DFT results

compound & space group & case & theory & theoretical largest gap near E$_F$ [eV] & theoretical E$_{LUMO}$ − E$_{HOMO}$ [eV] \\
\hline
delafossite CuAlO2 & R-3m & Ag substituting for Cu, 1 in 16 & DFT-r2SCAN & 2.198 & 2.198 \\